1. Be (P63/mmc), +3.6% shear strain between [0001] and [11-20]: PBEsol electronic density of states near the Fermi level (within about 0.2 eV) 0.070 states/eV per atom, direction-averaged Drude plasma frequency 5.770 eV, orientation-averaged ρλ product 18.71 10⁻¹⁶ Ω m², strain energy 5.517 meV/atom, shear component of the stress tensor 6.210 GPa
2. CdZn$_{5}$SSe$_{5}$ (Cm, #8), shear strain of +1.2% between the [001] and [010] directions: r2SCAN frequency of the lowest Γ-point optical mode (negative values denote imaginary frequencies) 39.49 cm⁻¹
3. In$_{2}$AlBAs$_{4}$ (Amm2, #38), under biaxial strain of +2.25% in the (001) plane, other dimensions fixed: MACE-MPA-0+D3(BJ) (machine-learned potential) strain energy 10.69 meV/atom, mean in-plane stress σ$_{∥}$ (positive = tensile) 3.146 GPa
4. FeSb2 (Pnnm): PBEsol+DMFT largest long-lived d-shell local moment in the paramagnetic state 0.735 μ_B, largest instantaneous d-shell moment m$_{inst}$ 1.783 μ_B, m*/m$_{band}$ 1.954